DFT results

Q: What does rev-vdW-DF2 give for the reaction Rh(acac)(cod)* → Rh(acac)* + cod* on Rh(111) precovered with 2.5 CH3 per nm² (1.57 nm² cell, acac: acetylacetonate, cod: 1,5-cyclooctadiene) (remark: the search may have missed a lower arrangement of the layer; DFT didn't follow the whole path)?
A: The Rh-C distance in the transition state (breaking bond) is 2.47 Å, the magnitude of the transition state's imaginary frequency (rigid slab) is 78 cm-1, the net Bader charge on the adsorbate in the transition state is -0.15 e and the zero-point correction to the forward barrier is -0.10 eV.